monoclinic C7H5KOS (space group C2/c, monoclinic) | r²SCAN+rVV10 | band gap pressure coefficient: -20.8 meV/GPa | calculated dE_g/d ln V: 0.31 eV | calculated logarithmic volume derivative of the minimum direct bandgap: 0.48 eV | bulk modulus B: 14.8 GPa
hexagonal ZnBaGeO4 (space group P63, hexagonal) | DFT-r2SCAN | band gap pressure coefficient: 38.3 meV/GPa | calculated dE_g/d ln V: -2.94 eV | bulk modulus B: 76.8 GPa